InMnF5 (space group C2/c)
functional: r²SCAN+U
mean Mn Bader volume: 10.5 Å³
mean In Bader volume: 11.3 Å³
mean F Bader volume: 16.2 Å³

Sc5As2Se2 (space group Cmce)
functional: DFT-r2SCAN
mean Sc Bader volume: 12.2 Å³
mean As Bader volume: 27.6 Å³
mean Se Bader volume: 30.4 Å³

GaFeAg2O4 (space group P-3m1)
functional: r²SCAN+U
mean Ag Bader volume: 18.0 Å³
mean Fe Bader volume: 7.5 Å³
mean Ga Bader volume: 7.2 Å³
mean O Bader volume: 11.7 Å³

Sn4CuPd3Ca2 (space group P-4m2)
functional: DFT-r2SCAN
mean Ca Bader volume: 15.2 Å³
mean Pd Bader volume: 24.5 Å³
mean Cu Bader volume: 17.9 Å³
mean Sn Bader volume: 24.6 Å³

Na2Cm2Ti3O10 (space group I4/mmm)
functional: DFT-r2SCAN
mean Na Bader volume: 9.2 Å³
average QTAIM atomic volume of Cm: 16.5 Å³
mean Ti Bader volume: 6.7 Å³
mean O Bader volume: 13.5 Å³

mercury peroxide (space group C2/m)
functional: r²SCAN+rVV10
mean Hg Bader volume: 20.0 Å³
mean O Bader volume: 11.3 Å³

Ba2Ir4Sn5 (space group Cmcm)
functional: DFT-r2SCAN
mean Ba Bader volume: 27.6 Å³
mean Ir Bader volume: 25.0 Å³
mean Sn Bader volume: 22.6 Å³

B2 CdNd
functional: DFT-r2SCAN
mean Nd Bader volume: 24.6 Å³
mean Cd Bader volume: 32.0 Å³

AgK2AsI6 (space group R3)
functional: r²SCAN+rVV10
mean K Bader volume: 24.2 Å³
mean Ag Bader volume: 25.8 Å³
mean As Bader volume: 18.8 Å³
mean I Bader volume: 48.7 Å³

Cu4Mg2Sr3 (space group C2/m)
functional: DFT-r2SCAN
mean Sr Bader volume: 22.6 Å³
mean Mg Bader volume: 13.8 Å³
mean Cu Bader volume: 31.9 Å³

BiRhSbO6 (space group P-31c)
functional: DFT-r2SCAN
mean Bi Bader volume: 17.6 Å³
mean Rh Bader volume: 11.0 Å³
mean Sb Bader volume: 9.2 Å³
mean O Bader volume: 13.3 Å³

AlPt6Cr (space group P4/mmm)
functional: DFT-r2SCAN
mean Cr Bader volume: 9.5 Å³
mean Pt Bader volume: 17.3 Å³
mean Al Bader volume: 5.1 Å³

AgYF4 (space group Pnma)
functional: DFT-r2SCAN
mean Ag Bader volume: 18.1 Å³
mean Y Bader volume: 11.5 Å³
mean F Bader volume: 12.1 Å³

Ca3NTe (space group Pm-3m)
functional: DFT-r2SCAN
mean Ca Bader volume: 14.6 Å³
mean N Bader volume: 20.1 Å³
mean Te Bader volume: 50.0 Å³

Rb4OICl (space group Cmcm)
functional: r²SCAN+rVV10
mean Rb Bader volume: 29.3 Å³
mean O Bader volume: 19.6 Å³
mean I Bader volume: 59.6 Å³
mean Cl Bader volume: 45.0 Å³

InGa (space group Pmmn)
functional: DFT-r2SCAN
mean In Bader volume: 24.8 Å³
mean Ga Bader volume: 19.9 Å³

FeCl2F2 (space group Cmmm)
functional: r²SCAN+U+rVV10
mean Fe Bader volume: 7.8 Å³
mean Cl Bader volume: 27.4 Å³
mean F Bader volume: 14.0 Å³

Cs2CeCo2O6 (space group R-3m)
functional: r²SCAN+U
mean Cs Bader volume: 32.7 Å³
mean Ce Bader volume: 16.0 Å³
mean Co Bader volume: 13.4 Å³
mean O Bader volume: 17.1 Å³

MnNi5Si (space group P4/mmm)
functional: DFT-r2SCAN
mean Mn Bader volume: 10.3 Å³
mean Ni Bader volume: 12.1 Å³
mean Si Bader volume: 10.3 Å³

Y4La3S8 (space group C2/m)
functional: DFT-r2SCAN
mean La Bader volume: 21.6 Å³
mean Y Bader volume: 15.7 Å³
mean S Bader volume: 30.0 Å³

RhRu3 (space group Pmm2)
functional: DFT-r2SCAN
mean Ru Bader volume: 13.5 Å³
mean Rh Bader volume: 13.7 Å³

Ni4Hf3As4 (space group Pm)
functional: DFT-r2SCAN
mean Hf Bader volume: 13.4 Å³
mean Ni Bader volume: 12.9 Å³
mean As Bader volume: 20.4 Å³

ordered Cr2Ga0.5Al0.5C (space group P-6m2)
functional: DFT-r2SCAN
mean Cr Bader volume: 10.4 Å³
mean Ga Bader volume: 16.1 Å³
mean Al Bader volume: 13.6 Å³
mean C Bader volume: 9.6 Å³

SnZr7 (space group Fm-3m)
functional: DFT-r2SCAN
mean Zr Bader volume: 21.7 Å³
mean Sn Bader volume: 30.2 Å³